First-principles data

## C3H7N2O4PS (space group P21/c)
r²SCAN+rVV10 shifted to the HSE06 gap results
589 nm refractive index for polarization 39° off the c-axis: 1.51
n(589 nm) at 36° from the a axis: 1.77
refractive index n along [010] at λ = 589 nm: 1.78

## V6CrAl (space group Amm2)
DFT-r2SCAN results
max. atomic-sphere spin moment ms: 0.65 μB

## MgSn3Se4 (space group R-3m)
r²SCAN+rVV10 results
DOS at EF with SOC: 0.014 per eV per atom

## GdO(NO3) (space group Aem2)
r²SCAN+rVV10 results
Gd 5d orbital occupancy per atom: 1.2
centroid of the occupied Gd 5d PDOS (E_VBM = 0): -2.58 eV
Gd 4f orbital occupancy per atom: 7.1
centroid of the occupied Gd 4f PDOS (E_VBM = 0): -2.28 eV
N 2p orbital occupancy per atom: 1.8
centroid of the occupied N 2p PDOS (E_VBM = 0): -8.12 eV

## MgZrAu4 (space group C2/m)
DFT-r2SCAN results
smallest gold–gold separation d_min: 2.86 Å
shortest Mg–Au bond length: 2.86 Å
shortest Zr–Au bond length: 2.88 Å

## IrPtP (space group F-43m)
DFT-r2SCAN results
shortest Ir–P bond length: 2.43 Å
shortest Pt–P bond length: 2.43 Å

## NaTlS3 (space group Cm)
r²SCAN+rVV10 results
V/N: 25.2 Å³/atom

## BaSrCuGe3 (space group Fmmm)
DFT-r2SCAN results
mean atoms-in-molecules (AIM) charge on Ba: 1.23 e
mean atoms-in-molecules (AIM) charge on Sr: 1.41 e
mean atoms-in-molecules (AIM) charge on Cu: -0.34 e
mean atoms-in-molecules (AIM) charge on Ge: -0.76 e

## YCuHfS4 (space group Imma)
DFT-r2SCAN results
V/N: 21.5 Å³/atom

## CeCoGa (space group C2/m)
DFT-r2SCAN results
single-crystal elastic constant C11: 117 GPa
single-crystal elastic constant C12: 61.4 GPa
single-crystal elastic constant C13: 58.4 GPa
single-crystal elastic constant C22: 164 GPa
single-crystal elastic constant C23: 54.7 GPa
single-crystal elastic constant C33: 209 GPa

## Sr3Al2N4 (space group Pnna)
DFT-r2SCAN results
single-crystal elastic constant C11: 186 GPa
single-crystal elastic constant C12: 53.9 GPa
single-crystal elastic constant C13: 69.0 GPa
single-crystal elastic constant C22: 210 GPa
single-crystal elastic constant C23: 25.6 GPa
single-crystal elastic constant C33: 159 GPa

## VF5 (space group P212121)
r²SCAN+rVV10 results
electron DOS effective mass: 16 mₑ
300 K effective density of conduction-band states NC: 1.6e+21 per cm³
energy separation between the two lowest conduction bands: 0.00 eV
effective mass of a hole (m*h): 34 mₑ
effective hole mass for density of states calculations: 39 mₑ
300 K effective density of valence-band states NV: 6e+21 per cm³

## CaGa2 (space group Imma)
DFT-r2SCAN results
L*: 80
a* value: -1
CIE b*: -5
metric chroma C*ab: 5

## Cu10Zn4FeGe5S20 (space group C2)
DFT-r2SCAN results
electron band mass: 12.00 mₑ

## ZnIn2Ga6 (space group P2/m)
DFT-r2SCAN results
mean atoms-in-molecules (AIM) charge on Zn: 0.04 e
mean atoms-in-molecules (AIM) charge on In: 0.17 e
mean atoms-in-molecules (AIM) charge on Ga: -0.06 e

## Y3InS6 (space group Cmc21)
DFT-r2SCAN results
electron DOS effective mass: 2.6 mₑ
300 K effective density of conduction-band states NC: 1e+20 per cm³
energy separation between the two lowest conduction bands: 0.00 eV
effective mass of a hole (m*h): 0.76 mₑ
effective hole mass for density of states calculations: 1.5 mₑ
300 K effective density of valence-band states NV: 4.5e+19 per cm³